Al3CuPt in P3m1, trigonal, +2% biaxial strain in the (0001) plane by PET-OMAD-S (machine-learned potential) => volume per atom 15.8 Å^3/atom
GeSi7 in Pm, monoclinic, -1.2% uniaxial strain along [001] by r2SCAN meta-GGA => lattice constant a 6.371 Å, length of lattice vector b 3.860 Å, lattice constant c 6.582 Å, ρ_calc 2.762 g/cm3, mean nearest-neighbour distance 2.344 Å, minimum distance from Ge to its nearest neighbors 2.377 Å